First-principles data

We ran r2SCAN on ordered W$_{0.5}$Mo$_{0.5}$Te$_{2}$ [#8] (remark: doubtful: it includes the strain energy of another functional's geometry) and found that its ΔE$_{f}$ is -0.18 eV per atom.
We ran rev-vdW-DF2 on HfSnS$_{2}$Se$_{2}$ [#6] (under 2 GPa pressure) and found that its atomic volume is 23.4 A^3/atom.